When ordered Ni₂Ge₀.₇₅Si₀.₂₅ (Pmm2) is calculated with MACE-MPA-0 (machine-learned potential), the formation enthalpy is -0.33 eV per atom.
When a 2D slab of VWTe₄ is calculated with LDA, the near-Fermi-level density of states (DOS, window half-width ≈ 0.2 eV) is 0.766 states/eV per atom and the largest local spin magnetic moment μ_spin is 0.000 Bohr magnetons.
We ran vdW-DF-cx on Ta4PBr (P4mm) and found that its atomic volume is 18.5 Å3/atom.
We ran SevenNet-0 (machine-learned potential) on ordered LiTa₀.₅Nb₀.₅S₃ (R3) and found that its wavenumber of the lowest-lying optical phonon at the Brillouin zone centre (negative if imaginary) is 60.64 cm-1.
When TiSiO4 (Cmmm) (on the lattice of GeSiO4) is calculated with PBE (remark: without LO-TO splitting), the highest Γ-point phonon frequency is 895 cm-1.
We ran HSE06@PBE on B1 BaS and found that its calculated VBM–CBM gap is 3.06 eV. Experimentally, it has a band gap of 3.8 eV (rock salt).
We ran MS2 on PtMoSe₄ (P3m1) (remark: doubtful: it includes the strain energy of another functional's geometry) and found that its formation enthalpy is -0.32 eV per atom.
We ran PBEsol on In₂GaSbAs₂ (P3m1) (+1.6% [0001] uniaxial strain, lateral dimensions fixed) and found that its near-Fermi-level density of states (DOS, window half-width ≈ 0.2 eV) is 0.090 states/eV per atom, its E_strain is 2.249 meV atom⁻¹ and its σ (uniaxial, tension positive) is 1.570 GPa.